formula; space group; system; theory; remark; electron effective mass [electron masses]; experiment
C4H4Cl2; #2; -; rVV10; -; 1.19; -
Hf2ZrTiO8; #12; +0.5% biaxial strain in the (001) plane; hybrid DFT (HSE06); doubtful; 1.06; -
N-Nb2O5; #12; +1.5% biaxial strain in the (100) plane; DFT (r2SCAN); -; 0.68; unstrained Nb2O5 (phase not stated): electron mass 3 m_e (density-of-states)
Ba2Al2O5; P4/mmm; -; TASK; -; 0.67; -
C14H12F12I2N2; #2; at 4 GPa; r²SCAN+D3(BJ); doubtful: two programs disagree under rVV10; 6.92; -
F; #166; at 2 GPa; rVV10; doubtful: two programs disagree under rVV10; 1.32; -
Li7NbO6; R3; +2% biaxial strain in the (11-20) plane; DFT (r2SCAN); doubtful; 2.96; -
BaSiF6; #148; -; DFT (LDA); -; 0.57; -
KGaC2O6; #148; -; DFT (r2SCAN); -; 1.01; -
As2O3; R3m; -3% uniaxial strain along [1-100], other dimensions held; r²SCAN+D3(BJ); -; 1.23; -
PbSiO3; #59; -; DFT (LDA); -; 0.46; -
CdPb4S5; #139; on the lattice of CdPb4Se5; DFT-PBEsol; -; 0.27; -
Ga6P4SbAs; #21; -; DFT (r2SCAN); -; 0.14; -
ScBiS3; #161; +2% biaxial strain in the (0001) plane; vdW-DF2; doubtful; 0.91; -
Cs2TaSBr5; #107; -; hybrid DFT (HSE06); doubtful; 1.49; -
Zn4SSe3; #38; -0.5% uniaxial strain along [010]; LMBJ; -; 0.21; -